Simulation summary

An interstitial hydrogen atom adjacent to substitutional zirconium on the lanthanum site in hexagonal lanthanum sesquioxide (q = -2) was studied in r2SCAN meta-GGA (remark: such values missed their lab check, which had only other elements), where its initial-state contribution to the La 3d XPS binding-energy shift from the pristine crystal, averaged over 2 atoms 6.3 Å from the defect centre equals -0.27 eV.
Substitutional silicon on the zirconium site adjacent to substitutional nitrogen on the oxygen site in monoclinic zirconium(IV) oxide (charge 0, spin 1/2, on the O site with 4 Zr at a mean 2.21 Å, about C1 symmetry, nucleus: Zr with 6 O at 2.03 to 2.26 Å and 1 N at 2.46 Å, 2.46 Å from the atom with the most spin) was studied in r2SCAN on HSE06 geometries (remark: this charge is never the stable one), where its quadrupole interaction constant eQV_zz/h for zirconium-91 equals 38.3 MHz and its Voronoi atomic spin population ρ equals 0.003 electrons.
An interstitial hydrogen atom adjacent to substitutional gallium on the silicon site in zincblende Si0.5Ge0.5 (atomically ordered alloy, net magnetization 1 μB/cell (q = -1), 0 μB/cell (q = -2), metastable structure at q = -1) was studied in HISS (remark: one charge is never the lowest (negative U); the pair isn't bound at some charges; this method missed its lab check), where its E(2-/-) - E_VBM equals 0.65 eV and its E_CBM - E(2-/-) equals 0.70 eV.
A Si atom (bonded to 1 O at 1.60 Å, 2 N at 1.72 to 1.76 Å and 1 Si at 2.59 Å; 1.4 Å from the defect's centre; 1.6 Å into the amorphous Si2N2O from the interface) at an O vacancy (charge 0; 2.8 Å into the amorphous Si2N2O from the interface) in a stack of Si2N2O-on-silicon system with (001) substrate orientation was studied in r2SCAN ΔSCF on HSE06 geometries (remark: atoms' shifts narrowly missed their lab check; one small model of the interface; the frozen core made Si's shifts 12% too large in test molecules; includes this model's interface dipole), where its Si 2p core-level shift relative to the mean binding energy inside defect-free Si equals 2.45 eV.